Simulation summary

When La3Si (Cmcm) is calculated with r²SCAN, the largest atomic moment is 0.17 μB, the magnetisation is 0.00 T, the size of the spin polarisation at Fermi level is 0.00 % and the lead of parallel spins over the best other order is -20 meV per magnetic atom.
We ran r2SCAN+rVV10 on the (101) face of rhodium(IV) oxide (RhO2) (Pnma) and found that its work function is 6.55 eV.
We ran HSE06 on lithium scandium oxide (LiScO2) (I41/amd) and found that its net magnetic moment is 0.00 μB per atom.
When NbOsIrZn (F-43m) is calculated with r²SCAN, the bulk modulus is 267 GPa.
When a neutral vacancy on the S sublattice (V(S)) in CoMnS2 (I-42d) (S-rich growth conditions) is calculated with r²SCAN, the formation energy is 4.49 eV.
We ran r²SCAN on the MnPd15S16(22-1) surface (C2/m) and found that its surface energy is 0.91 J/m².
When TlCa4Ti2Ta3O16 (P21/c) is calculated with r²SCAN, the density is 6.24 g/cm³, the energy above competing phases is 17 meV/atom and the cohesive energy is 6.62 eV/atom.
We ran r2SCAN+rVV10 on GaCl2F (Ama2) and found that its calculated band gap is 4.30 eV.
When Li2ZnGeS4 (Pmn21) is calculated with r²SCAN, the density-of-states mass of the electrons is 0.66 mₑ, the density-of-states mass of the holes is 2.06 mₑ, the electrons' least distance to the next band, among the states near their edge is 0.06 eV, the electron mass in the lightest direction is 0.27 mₑ, the electron mass in the heaviest direction is 0.87 mₑ and the distance from the electrons' edge to the other spin's is 0.00 eV.
When the (001) surface of Be2Ga2Al4O11 (C2/c) is calculated with r²SCAN, the surface energy is 1.37 J/m².
We ran r²SCAN on Sr6CaMg4O5N4 (R-3m) and found that its formation energy is -1.95 eV per atom.
When SbAsPCl13 (Cmc21) is calculated with G₀W₀@r2SCAN (with r2SCAN's spin-orbit coupling added), the calculated least direct gap by G0W0 with spin-orbit coupling is 4.61 eV and the calculated excess of the least direct gap over the band gap by G0W0 with spin-orbit coupling is 0.10 eV.
We ran r2SCAN+rVV10 on bismuth(III) arsenate (BiAsO4) (I41/a) and found that its net magnetic moment is 0.00 μB per atom.
We ran r²SCAN on Ba2Sr4Cr2Ge3WO18 (P-3m1) and found that its largest atomic moment is 2.31 μB, its magnetisation is 0.00 T and its lead of parallel spins over the best other order is -19.2 meV per magnetic atom.
When K5Ba3Bi4Hf4O24 (P-42m) is calculated with r²SCAN, the bulk modulus is 147 GPa.
When ZnH(OH) (P21) is calculated with r2SCAN+rVV10, the density is 3.13 g/cm³, the energy above competing phases is 68 meV/atom and the cohesive energy is 3.07 eV/atom.